Relaxed structures from a DFT study of a Ge vacancy near the interface of HfO2/SiO2 on Si0.5Ge0.5(001) strained to Si

They can include metastable forms and reference structures, such as a clean host or a free molecule. Learned potentials proposed many of the starting structures, and made any amorphous part.

A periodic cell (Ge39H4Hf33O130Si82), relaxed in r2SCAN:
288
Lattice="10.8885 0 0 0 10.8885 0 1.0953 -0.3708 38.3968" pbc="T T T"
O 2.845 2.747 0.008
O 8.308 8.122 0.052
Si 9.46 9.268 0.139
Si 4.034 3.858 0.162
Si 1.966 7.05 0.242
Si 4.03 9.436 0.229
Si 1.593 1.737 0.269
Si 7.211 6.962 0.343
Si 7.482 1.806 0.428
Si 9.111 3.618 0.436
Si 0.197 8.102 1.441
Si 2.828 0.09 1.499
Si 5.645 2.749 1.547
Ge 5.598 8.22 1.526
Si 8.474 0.041 1.571
Si 3.024 5.487 1.577
Ge 0.067 2.797 1.671
Si 8.301 5.408 1.686
Si 4.25 1.381 2.911
Si 9.753 6.788 2.943
Ge 1.533 9.513 2.887
Ge 7.01 9.597 2.938
Ge 1.543 4.196 2.975
Ge 4.315 6.839 3.029
Ge 9.746 1.323 3.108
Ge 6.923 4.09 3.077
Si 5.579 0.019 4.34
Si 2.905 2.744 4.302
Si 8.373 8.17 4.3
Si 8.354 2.732 4.43
Si 0.165 5.488 4.412
Si 2.92 8.223 4.356
Ge 5.623 5.487 4.509
Ge 0.251 10.843 4.451
Ge 6.971 1.344 5.763
Ge 1.613 1.406 5.808
Ge 4.169 4.088 5.801
Si 9.722 4.097 5.801
Ge 1.573 6.844 5.758
Ge 7.053 6.883 5.838
Ge 9.668 9.509 5.788
Si 4.262 9.559 5.777
Si 2.949 0.022 7.211
Si 8.348 0.018 7.19
Ge 5.588 2.716 7.171
Si 11.065 2.724 7.197
Si 2.889 5.502 7.214
Si 8.39 5.456 7.2
Si 5.594 8.215 7.206
Ge 11.088 8.185 7.198
Si 9.708 1.356 8.576
Ge 1.557 4.096 8.599
Ge 6.973 4.091 8.557
Si 4.254 6.835 8.598
Ge 9.722 6.83 8.617
Ge 1.567 9.569 8.625
Ge 6.996 9.556 8.612
Ge 4.259 1.38 8.662
Si 8.36 2.734 9.939
Si 10.997 -0.022 10.005
Si 5.617 5.463 9.962
Si 2.917 8.174 10.022
Si 8.353 8.177 10.027
Ge 5.68 0.055 10.099
Si 2.957 2.816 10.055
Ge 11.042 5.427 10.058
Ge 1.498 1.413 11.282
Ge 9.359 4.313 11.401
Ge 7.199 6.566 11.363
Ge 4.344 9.469 11.44
Ge 7.069 1.475 11.518
Si 4.349 4.168 11.467
Ge 1.523 6.844 11.459
Si 9.651 9.518 11.467
Si 2.932 0.1 12.713
Ge 10.895 2.786 12.704
Si 2.973 5.532 12.825
Si 8.341 -0.013 12.917
Si 5.845 3.002 12.932
Ge 5.818 8.009 12.911
Si 10.843 8.022 12.857
Ge 1.519 4.11 14.004
Ge 1.518 9.526 14.019
Si 4.353 1.448 14.152
Ge 9.715 1.341 14.296
Si 7.405 4.588 14.269
Si 9.302 6.506 14.251
Ge 4.239 6.844 14.401
Ge 7.052 9.521 14.446
Si 2.647 2.538 15.345
Si 10.878 5.221 15.396
Si 0.548 0.185 15.5
Si 8.743 3.099 15.539
Si 3.248 8.8 15.482
Si 5.058 10.47 15.452
Si 5.933 5.811 15.708
O 1.653 1.337 15.838
Si 8.178 7.851 15.867
O 10.004 4 16.121
O 6.838 7.029 16.331
H 0.733 6.033 16.39
O 3.026 3.336 16.709
O 7.966 2.429 16.805
H 5.328 -0.037 16.87
O 11.231 10.296 16.934
O 5.289 5.119 17.025
O 2.524 8.698 16.982
O 8.971 8.114 17.287
Si 1.324 9.375 17.866
Si 2.573 3.388 18.261
O 10.028 5.912 18.322
Si 7.843 2.696 18.396
O 1.055 3.981 18.384
Si 5.315 4.581 18.535
Si 9.834 7.509 18.531
O 11.282 8.233 18.541
O 6.405 3.395 18.632
O 9.219 3.458 18.841
O 2.678 1.902 18.866
O 3.779 4.243 18.959
Si 10.495 4.487 18.967
O 2.015 10.25 19.036
O 7.651 1.319 19.186
O 5.916 5.623 19.628
Si 2.094 0.766 19.841
O 9.066 7.758 19.966
O 0.58 1.261 20.199
O 6.72 10.021 20.299
O 10.739 4.736 20.537
Si 7.595 0.49 20.562
O 9.173 0.196 20.862
Si 6.41 5.19 21.123
O 2.966 0.61 21.186
Si 10.44 1.016 21.397
O 7.859 4.535 21.384
Si 9.238 7.992 21.566
Hf 6.035 8.775 21.637
O 5.312 4.152 21.755
O 6.418 6.652 21.847
O 7.077 1.223 21.902
O 3.285 5.756 21.993
O 10.4 8.953 21.954
O 10.077 2.408 22.226
Hf 9.744 4.457 22.152
O 4.18 8.227 22.21
O 9.358 6.572 22.404
O 7.893 8.56 22.389
O 2.872 3.148 22.492
Si 3.92 4.363 22.516
O 1.583 7.692 22.488
O 11.142 0.29 22.667
Si 3.048 7.182 22.702
O 5.442 10.266 22.886
Hf 3.168 1.039 23.104
O 11.322 4.81 23.468
Hf 0.741 9.236 23.466
O 2.637 9.955 23.609
Hf 7.619 6.632 23.662
Hf 6.613 0.86 23.813
O 4.929 1.95 23.884
O 1.633 1.822 24.081
O 6.504 5.002 24.145
O 3.879 4.593 24.176
Hf 10.477 1.544 24.286
O 8.444 1.979 24.304
O 8.893 4.863 24.274
O 3.386 7.204 24.376
O 5.918 7.614 24.367
Hf 4.483 9.198 24.447
Hf 1.881 3.836 24.501
O 11.5 7.83 24.997
Hf 10.466 6.032 25.056
O 8.771 7.452 25.111
O 10.673 10.605 25.057
O 6.262 10.161 25.194
Hf 7.537 3.602 25.334
Hf 5.075 5.922 25.309
O 3.752 0.338 25.384
O 11.029 3.078 25.586
O 6.614 1.678 25.841
O 1.416 5.482 25.79
Hf 4.575 2.198 26.03
O 2.753 3.016 26.228
O 5.624 4.011 26.259
Hf 2.196 7.319 26.338
O 3.755 8.776 26.352
O 6.737 6.275 26.645
O 3.797 6.023 26.834
O 8.643 9.768 26.838
O 9.826 5.994 26.931
Hf 6.863 -0.238 27.059
Hf 8.337 7.587 27.105
Hf 10.561 10.419 27.114
O 1.492 0.776 27.173
O 8.032 3.756 27.226
O 1.322 9.123 27.195
Hf 3.06 10.477 27.228
O 9.959 1.451 27.353
Hf 0.977 2.716 27.482
O 4.728 0.903 27.67
O 6.528 8.83 27.871
Hf 6.546 4.918 28.213
O 10.013 7.947 28.34
O 1.983 6.905 28.397
O 7.299 1.138 28.498
O 10.424 3.913 28.524
O 2.274 3.796 28.645
Hf 8.912 2.494 28.697
O 4.938 3.681 28.787
Hf 3.421 5.472 28.82
O 8.061 6.174 28.869
Hf 9.992 5.855 29.073
O 5.264 6.397 29.168
O 2.809 9.723 29.192
O 10.656 10.335 29.196
Hf 0.871 8.512 29.302
Hf 5.632 1.883 29.521
O 0.958 1.869 29.669
O 7.334 3.468 29.723
Hf 5.802 8.338 29.704
O 5.447 10.495 29.983
O 3.763 1.511 30.214
O 11.102 6.938 30.437
Hf 2.391 2.972 30.522
O 9.309 1.878 30.592
O 2.941 5.117 30.705
O 7.417 8.209 30.684
Hf 3.645 10.368 30.842
Hf 10.933 0.491 30.907
O 9.57 4.666 31.057
O 4.442 8.475 31.208
O 0.949 9.362 31.211
O 5.883 2.508 31.56
Hf 7.961 3.243 31.714
O 1.98 0.859 31.921
O 1.088 3.691 31.972
Si 10.608 4.504 32.275
Si 7.743 8.404 32.255
O 3.533 3.382 32.393
O 7.108 4.927 32.398
O 9.202 7.841 32.523
Hf 11.194 7.87 32.465
O 9.913 0.095 32.599
O 2.424 7.215 32.58
O 7.494 9.951 32.631
Si 4.864 2.603 32.835
Hf 2.544 5.186 32.78
O 7.836 1.705 32.947
O 11.264 5.814 32.943
O 3.245 9.839 33.018
O 6.532 7.59 33.07
Si 8.439 0.246 33.241
O 4.293 1.119 33.205
Si 2.78 0.477 33.31
O 4.755 5.944 33.26
Hf 4.088 7.953 33.275
O 9.791 3.579 33.371
Si 6.405 5.938 33.409
O 5.465 3.324 34.171
O 11.221 8.722 34.258
O 1.953 0.777 34.627
O 2.469 5.198 34.742
O 7.212 5.841 34.826
O 8.29 0.066 34.865
Si 10.008 3.432 35.034
O 3.449 7.614 35.135
O 11.531 2.877 35.385
O 3.509 2.541 35.649
O 8.808 2.513 35.57
O 9.673 4.916 35.564
O 9.285 7.467 35.57
Si 5.136 2.799 35.698
Si 10.783 8.138 35.69
O 6.216 1.567 35.828
Si 1.98 1.953 35.754
Si 8.519 6.053 35.78
Si 2.472 6.453 35.76
Si 7.829 1.244 35.87
O 11.853 6.98 36.05
O 10.84 9.213 36.941
O 5.468 3.792 36.953
O 1.89 1.25 37.213
O 2.893 5.882 37.226
O 7.917 5.952 37.286
O 8.156 0.785 37.375
H 5.729 9.616 37.383
H 10.676 3.671 37.5
O 4 7.95 38.21

A periodic cell (Ge39H4Hf33O130Si82), relaxed in r2SCAN:
288
Lattice="10.8885 0 0 0 10.8885 0 1.0953 -0.3708 38.3968" pbc="T T T"
O 2.752 2.745 0.02
O 8.212 8.125 0.063
Si 3.953 3.84 0.184
Si 9.381 9.252 0.157
Si 1.508 1.727 0.281
Si 1.882 7.036 0.256
Si 3.93 9.433 0.264
Si 7.396 1.793 0.446
Si 7.127 6.954 0.356
Si 9.014 3.61 0.469
Si 2.723 0.083 1.534
Si 0.102 8.079 1.465
Ge 5.5 8.204 1.545
Si 8.379 0.025 1.587
Si 5.545 2.721 1.568
Si 2.931 5.471 1.595
Ge 10.861 2.776 1.689
Si 8.195 5.4 1.72
Ge 1.421 9.506 2.918
Si 4.137 1.374 2.951
Ge 1.44 4.188 2.996
Si 9.647 6.782 2.976
Ge 6.904 9.591 2.962
Ge 9.636 1.31 3.131
Ge 6.801 4.076 3.1
Ge 4.205 6.833 3.054
Si 2.787 2.74 4.342
Si 8.261 8.164 4.332
Si 5.467 0.009 4.375
Si 8.236 2.72 4.449
Si 10.943 5.474 4.44
Si 2.803 8.211 4.386
Ge 5.497 5.473 4.538
Ge 11.013 10.826 4.488
Ge 6.854 1.346 5.799
Ge 1.466 1.415 5.839
Si 9.589 4.092 5.822
Ge 1.446 6.838 5.798
Si 4.147 9.541 5.807
Ge 9.54 9.499 5.84
Ge 4.038 4.089 5.852
Ge 6.936 6.869 5.861
Si 2.813 0.021 7.203
Si 8.212 0.012 7.236
Ge 5.494 2.745 7.212
Si 10.897 2.729 7.241
Si 8.266 5.446 7.234
Si 5.481 8.186 7.234
Si 2.737 5.491 7.268
Ge 10.935 8.145 7.256
Ge 4.125 1.387 8.628
Si 9.521 1.383 8.644
Ge 6.867 4.125 8.645
Si 4.146 6.8 8.632
Ge 1.425 9.571 8.616
Ge 1.351 4.118 8.661
Ge 9.56 6.791 8.708
Ge 6.888 9.514 8.652
Si 10.847 -0.018 9.989
Ge 5.54 0.058 10.04
Si 2.825 2.827 9.994
Si 2.796 8.179 9.978
Si 8.139 2.706 10.077
Si 5.476 5.45 10.059
Si 8.218 8.156 10.118
Ge 10.841 5.416 10.213
Ge 1.409 1.389 11.203
Ge 1.436 6.895 11.448
Ge 4.159 9.541 11.375
Si 4.212 4.054 11.472
Ge 6.854 6.762 11.532
Si 9.531 9.559 11.492
Ge 6.718 1.487 11.597
Ge 9.282 4.091 11.641
Si 2.787 0.094 12.608
Ge 10.93 2.681 12.666
Si 2.934 5.561 12.727
Si 8.074 -0.02 12.869
Si 10.908 8.204 12.871
Ge 5.547 8.258 12.906
Si 5.53 2.957 13.143
Si 7.88 5.411 13.271
Ge 1.479 4.17 13.893
Ge 1.64 9.535 14.039
Ge 9.655 1.179 14.096
Si 4.022 1.309 14.144
Si 9.586 6.806 14.226
Ge 4.232 6.798 14.335
Ge 6.934 9.572 14.527
Si 2.377 2.561 15.303
Si 6.186 5.735 15.279
Si 0.456 0.104 15.444
Si 11.003 5.341 15.365
Si 3.295 8.7 15.538
Si 4.934 10.478 15.522
Si 8.277 7.913 15.825
O 0.863 1.785 15.925
Si 10.011 2.489 15.946
O 7.043 6.876 16.104
O 10.204 4.079 16.158
H 0.974 6.045 16.347
O 2.968 3.233 16.639
O 5.594 4.936 16.592
H 5.138 0.074 16.921
O 11.318 10.322 16.936
O 2.509 8.608 17.006
O 9.154 1.903 17.185
O 8.997 8.082 17.309
O 7.085 3.443 17.9
Si 1.386 9.392 17.887
Si 5.806 4.43 18.117
Si 2.86 3.372 18.237
Si 8.395 2.657 18.422
O 10.284 5.963 18.354
Si 9.903 7.532 18.549
O 4.303 4.018 18.636
O 1.437 4.138 18.553
O 11.293 8.352 18.624
O 2.868 1.91 18.899
O 2.147 10.286 18.995
O 9.618 3.532 19.05
Si 10.85 4.625 19.101
O 7.709 1.597 19.409
O 6.305 5.37 19.364
Si 2.248 0.774 19.85
O 9.102 7.733 19.971
O 0.739 1.29 20.197
O 6.825 10.104 20.298
Si 7.727 0.542 20.622
O 11.015 4.941 20.662
O 9.319 0.22 20.777
Si 6.538 5.166 20.966
O 3.104 0.572 21.193
Si 10.57 1.034 21.369
O 7.967 4.54 21.392
O 5.38 4.202 21.622
O 6.485 6.66 21.637
Si 9.301 7.99 21.562
Hf 6.106 8.805 21.592
O 3.341 5.761 21.946
O 7.265 1.177 22.019
O 10.442 8.973 21.952
Hf 9.857 4.471 22.135
O 10.18 2.422 22.193
O 4.256 8.23 22.169
O 2.994 3.132 22.438
Si 4.012 4.372 22.45
O 9.442 6.581 22.407
O 1.656 7.717 22.441
O 7.939 8.544 22.37
O 11.239 0.297 22.647
Si 3.115 7.188 22.658
O 5.512 10.268 22.889
Hf 3.274 1.045 23.112
Hf 0.813 9.239 23.446
O 11.406 4.81 23.476
Hf 7.664 6.599 23.581
O 2.711 9.955 23.603
Hf 6.694 0.822 23.881
O 5.03 1.953 23.901
O 1.721 1.845 24.052
O 3.96 4.603 24.115
O 6.567 4.988 24.107
O 8.967 4.834 24.229
Hf 10.561 1.553 24.266
O 8.531 1.969 24.337
O 3.438 7.203 24.338
O 5.971 7.584 24.285
Hf 4.542 9.179 24.422
Hf 1.974 3.847 24.494
Hf 10.513 6.029 25.034
O 11.548 7.825 24.967
O 10.742 10.614 25.039
O 8.781 7.404 25.07
O 6.307 10.119 25.223
Hf 7.609 3.594 25.312
Hf 5.135 5.913 25.277
O 3.812 0.351 25.373
O 11.105 3.069 25.574
O 1.466 5.482 25.785
O 6.688 1.653 25.873
Hf 4.644 2.19 26.054
O 2.828 3.024 26.218
O 5.688 4.006 26.219
Hf 2.247 7.313 26.32
O 3.804 8.769 26.326
O 6.766 6.276 26.628
O 3.849 6.013 26.804
O 8.694 9.753 26.821
O 9.866 5.989 26.907
Hf 6.913 -0.257 27.086
Hf 8.377 7.568 27.077
Hf 10.609 10.421 27.098
O 1.546 0.775 27.157
O 8.08 3.753 27.212
O 1.365 9.116 27.176
Hf 3.106 10.466 27.212
O 10.007 1.45 27.352
Hf 1.02 2.711 27.472
O 4.781 0.872 27.674
O 6.58 8.81 27.884
Hf 6.583 4.905 28.185
O 10.054 7.929 28.326
O 2.035 6.903 28.379
O 7.348 1.121 28.52
O 10.467 3.913 28.514
O 2.316 3.781 28.634
Hf 8.954 2.493 28.696
O 4.983 3.647 28.731
Hf 3.454 5.46 28.799
O 8.095 6.165 28.842
Hf 10.026 5.851 29.063
O 5.297 6.374 29.156
O 2.846 9.719 29.18
O 10.693 10.326 29.178
Hf 0.906 8.504 29.293
Hf 5.669 1.871 29.525
O 0.984 1.86 29.656
O 7.362 3.461 29.714
Hf 5.823 8.316 29.704
O 5.48 10.484 29.987
O 3.792 1.509 30.207
O 11.138 6.93 30.426
Hf 2.411 2.963 30.518
O 9.345 1.881 30.589
O 2.976 5.107 30.687
O 7.43 8.179 30.689
Hf 3.674 10.364 30.836
Hf 10.955 0.483 30.898
O 9.583 4.671 31.045
O 4.46 8.467 31.206
O 0.965 9.357 31.202
O 5.893 2.519 31.56
Hf 7.978 3.246 31.71
O 1.996 0.86 31.908
O 1.099 3.697 31.956
Si 10.619 4.507 32.267
Si 7.754 8.388 32.258
O 3.537 3.376 32.389
O 7.114 4.922 32.396
O 9.215 7.824 32.516
Hf 11.205 7.872 32.468
O 9.926 0.084 32.587
O 2.433 7.217 32.574
O 7.511 9.938 32.622
Si 4.871 2.605 32.837
Hf 2.556 5.187 32.769
O 7.849 1.695 32.924
O 11.275 5.816 32.936
O 3.255 9.838 33.011
O 6.541 7.582 33.077
Si 8.451 0.237 33.231
O 4.302 1.117 33.2
O 4.755 5.941 33.247
Si 2.788 0.477 33.303
Hf 4.092 7.952 33.28
O 9.792 3.585 33.36
Si 6.404 5.929 33.408
O 5.449 3.328 34.181
O 11.199 8.72 34.263
O 1.943 0.773 34.61
O 2.469 5.195 34.73
O 7.192 5.823 34.83
O 8.285 0.065 34.856
Si 9.992 3.429 35.029
O 3.443 7.604 35.134
O 11.512 2.871 35.381
O 8.786 2.51 35.55
O 3.487 2.523 35.649
O 9.654 4.909 35.566
O 9.26 7.453 35.571
Si 5.111 2.789 35.705
Si 10.757 8.128 35.695
O 6.197 1.559 35.813
Si 1.956 1.939 35.751
Si 8.495 6.041 35.79
Si 2.458 6.445 35.757
Si 7.811 1.24 35.861
O 11.836 6.972 36.032
O 5.422 3.764 36.977
O 10.795 9.185 36.96
O 1.838 1.234 37.205
O 2.854 5.873 37.229
O 7.878 5.935 37.289
O 8.122 0.789 37.37
H 5.627 9.625 37.421
H 10.571 3.656 37.526
O 3.895 7.954 38.236

A periodic cell (Ge39H4Hf33O130Si82, charge +1, net moment 1 μB), relaxed in r2SCAN:
288
Lattice="10.8885 0 0 0 10.8885 0 1.0953 -0.3708 38.3968" pbc="T T T"
O 2.755 2.745 0.042
O 8.218 8.125 0.086
Si 9.385 9.254 0.142
Si 3.955 3.843 0.169
Si 1.885 7.032 0.237
Si 1.508 1.727 0.269
Si 7.132 6.949 0.343
Si 3.935 9.437 0.251
Si 7.398 1.792 0.431
Si 9.02 3.613 0.458
Si 2.727 0.083 1.531
Si 0.107 8.079 1.46
Ge 5.506 8.206 1.539
Si 8.38 0.025 1.583
Si 5.548 2.722 1.563
Si 2.93 5.469 1.593
Ge 10.862 2.778 1.687
Si 8.2 5.397 1.718
Si 4.14 1.375 2.941
Ge 1.422 9.505 2.907
Ge 1.442 4.188 2.988
Ge 4.203 6.838 3.037
Si 9.652 6.783 2.964
Ge 6.907 9.591 2.954
Ge 9.637 1.312 3.12
Ge 6.801 4.077 3.091
Si 2.788 2.738 4.342
Si 8.263 8.162 4.331
Si 5.469 0.011 4.372
Si 10.941 5.472 4.437
Si 2.804 8.213 4.393
Si 8.238 2.722 4.455
Ge 5.496 5.475 4.535
Ge 11.015 10.827 4.489
Ge 6.856 1.342 5.793
Ge 1.465 1.416 5.837
Ge 4.039 4.093 5.843
Si 9.591 4.094 5.82
Ge 1.445 6.833 5.789
Si 4.151 9.546 5.803
Ge 9.543 9.499 5.832
Ge 6.934 6.868 5.853
Si 2.814 0.02 7.207
Si 8.214 0.01 7.247
Ge 5.498 2.747 7.218
Si 10.898 2.73 7.245
Si 8.264 5.445 7.236
Si 5.483 8.186 7.236
Si 2.738 5.491 7.277
Ge 10.939 8.145 7.263
Ge 4.125 1.39 8.624
Si 9.523 1.387 8.646
Ge 6.868 4.126 8.647
Si 4.147 6.804 8.632
Ge 1.427 9.572 8.62
Ge 1.349 4.12 8.661
Ge 9.556 6.795 8.702
Ge 6.886 9.51 8.651
Si 10.848 -0.018 9.995
Si 2.824 2.828 10.005
Si 2.798 8.18 9.987
Ge 5.541 0.059 10.05
Si 8.141 2.709 10.084
Si 5.474 5.451 10.064
Si 8.218 8.154 10.135
Ge 10.841 5.422 10.221
Ge 1.412 1.386 11.207
Ge 4.163 9.539 11.381
Si 4.215 4.052 11.476
Ge 6.851 6.758 11.536
Ge 1.438 6.895 11.454
Si 9.533 9.562 11.499
Ge 6.723 1.487 11.598
Ge 9.282 4.099 11.644
Si 2.792 0.097 12.62
Ge 10.932 2.68 12.672
Si 2.936 5.558 12.739
Si 8.077 -0.017 12.878
Si 10.91 8.203 12.881
Ge 5.553 8.259 12.919
Si 5.541 2.958 13.144
Si 7.869 5.409 13.287
Ge 1.474 4.171 13.897
Ge 1.64 9.538 14.045
Ge 9.655 1.184 14.104
Si 4.025 1.32 14.152
Si 9.581 6.806 14.231
Ge 4.228 6.805 14.345
Ge 6.936 9.578 14.534
Si 2.371 2.567 15.316
Si 6.176 5.75 15.304
Si 11 5.343 15.375
Si 0.454 0.104 15.453
Si 3.291 8.708 15.549
Si 4.934 10.487 15.532
Si 8.282 7.918 15.839
O 0.861 1.784 15.925
Si 10.002 2.489 15.959
O 7.039 6.892 16.111
O 10.197 4.08 16.15
H 0.977 6.046 16.35
O 2.964 3.246 16.641
O 5.587 4.943 16.6
H 5.15 0.081 16.927
O 11.315 10.316 16.935
O 2.505 8.609 17.007
O 9.139 1.898 17.183
O 9.005 8.088 17.31
O 7.078 3.443 17.889
Si 1.384 9.392 17.899
Si 5.802 4.43 18.13
Si 2.853 3.376 18.246
O 10.28 5.963 18.345
Si 8.383 2.656 18.429
O 1.428 4.14 18.548
O 4.298 4.021 18.638
Si 9.902 7.529 18.56
O 11.294 8.348 18.626
O 2.864 1.908 18.889
O 9.614 3.532 19.035
O 2.149 10.29 18.992
Si 10.843 4.626 19.105
O 7.692 1.599 19.41
O 6.308 5.37 19.366
Si 2.248 0.778 19.855
O 9.097 7.731 19.971
O 0.74 1.292 20.195
O 6.823 10.101 20.294
Si 7.724 0.538 20.622
O 11.005 4.944 20.661
O 9.32 0.225 20.758
Si 6.541 5.166 20.973
O 3.109 0.574 21.191
Si 10.567 1.035 21.366
O 7.969 4.534 21.383
O 5.381 4.202 21.62
O 6.491 6.661 21.637
Si 9.298 7.992 21.565
Hf 6.103 8.808 21.598
O 3.34 5.759 21.943
O 10.445 8.973 21.94
O 7.271 1.169 22.022
Hf 9.852 4.471 22.145
O 10.177 2.423 22.187
O 4.254 8.227 22.162
O 2.997 3.129 22.434
Si 4.012 4.372 22.449
O 9.437 6.581 22.405
O 1.654 7.716 22.437
O 7.94 8.55 22.372
O 11.231 0.295 22.643
Si 3.114 7.186 22.655
O 5.505 10.272 22.889
Hf 3.277 1.045 23.115
Hf 0.812 9.237 23.442
O 11.407 4.812 23.475
Hf 7.664 6.606 23.587
O 2.708 9.955 23.599
Hf 6.694 0.821 23.884
O 5.032 1.954 23.903
O 1.72 1.844 24.047
O 3.959 4.602 24.113
O 6.568 4.991 24.105
O 8.968 4.835 24.226
Hf 10.559 1.551 24.264
O 8.531 1.971 24.335
O 3.438 7.203 24.334
O 5.969 7.587 24.282
Hf 4.538 9.18 24.423
Hf 1.974 3.846 24.492
Hf 10.514 6.028 25.035
O 11.548 7.824 24.964
O 10.741 10.613 25.037
O 8.784 7.407 25.072
O 6.305 10.118 25.223
Hf 7.608 3.594 25.311
Hf 5.134 5.914 25.275
O 3.81 0.351 25.37
O 11.104 3.069 25.57
O 1.467 5.48 25.785
O 6.689 1.653 25.875
Hf 4.644 2.192 26.053
O 2.827 3.023 26.215
O 5.688 4.007 26.217
Hf 2.245 7.313 26.317
O 3.803 8.769 26.325
O 6.766 6.275 26.626
O 3.849 6.014 26.803
O 8.694 9.752 26.82
O 9.865 5.986 26.907
Hf 6.913 -0.26 27.086
Hf 8.376 7.569 27.077
Hf 10.607 10.421 27.094
O 1.544 0.776 27.157
O 8.079 3.751 27.212
O 1.363 9.116 27.174
Hf 3.104 10.467 27.208
O 10.006 1.451 27.349
Hf 1.017 2.711 27.467
O 4.779 0.871 27.673
O 6.583 8.805 27.883
Hf 6.581 4.904 28.182
O 10.053 7.927 28.326
O 2.029 6.9 28.378
O 7.347 1.117 28.52
O 10.466 3.91 28.516
O 2.314 3.778 28.634
Hf 8.952 2.491 28.692
O 4.981 3.643 28.727
Hf 3.451 5.459 28.794
O 8.093 6.162 28.842
Hf 10.024 5.85 29.058
O 5.294 6.371 29.155
O 2.843 9.714 29.175
O 10.691 10.325 29.176
Hf 0.904 8.503 29.287
Hf 5.667 1.869 29.518
O 0.982 1.857 29.659
O 7.358 3.458 29.713
Hf 5.824 8.312 29.7
O 5.476 10.475 29.981
O 3.793 1.504 30.211
O 11.134 6.931 30.429
Hf 2.411 2.959 30.514
O 9.34 1.878 30.59
O 2.974 5.106 30.687
O 7.431 8.177 30.689
Hf 3.671 10.358 30.829
Hf 10.952 0.481 30.893
O 9.58 4.666 31.048
O 4.46 8.461 31.206
O 0.969 9.356 31.2
O 5.895 2.512 31.56
Hf 7.976 3.24 31.703
O 1.996 0.858 31.911
O 1.1 3.696 31.955
Si 10.619 4.505 32.265
Si 7.753 8.389 32.257
O 3.537 3.375 32.389
O 7.116 4.918 32.398
O 9.213 7.827 32.526
Hf 11.203 7.868 32.453
O 9.926 0.08 32.588
O 2.431 7.216 32.575
O 7.506 9.939 32.623
Si 4.871 2.603 32.831
Hf 2.555 5.185 32.758
O 7.851 1.698 32.936
O 11.274 5.813 32.937
O 3.259 9.837 33.013
O 6.54 7.581 33.078
Si 8.451 0.236 33.227
O 4.302 1.121 33.216
O 4.755 5.938 33.248
Si 2.79 0.474 33.3
Hf 4.095 7.95 33.269
O 9.799 3.581 33.364
Si 6.404 5.928 33.402
O 5.45 3.328 34.179
O 11.209 8.712 34.261
O 1.946 0.771 34.612
O 2.464 5.189 34.728
O 7.193 5.822 34.83
O 8.288 0.062 34.856
Si 9.995 3.426 35.024
O 3.447 7.603 35.136
O 11.513 2.87 35.393
O 8.793 2.509 35.565
O 9.658 4.905 35.573
O 9.265 7.451 35.583
Si 1.957 1.939 35.743
O 3.489 2.523 35.666
Si 5.113 2.788 35.694
Si 2.461 6.444 35.743
Si 10.765 8.122 35.684
O 6.2 1.563 35.822
Si 8.499 6.037 35.778
Si 7.814 1.24 35.852
O 11.844 6.975 36.053
O 5.421 3.765 36.975
O 10.793 9.187 36.955
O 1.839 1.234 37.206
O 2.863 5.868 37.222
O 7.883 5.933 37.286
O 8.119 0.782 37.368
H 5.628 9.629 37.408
H 10.588 3.676 37.526
O 3.902 7.953 38.245
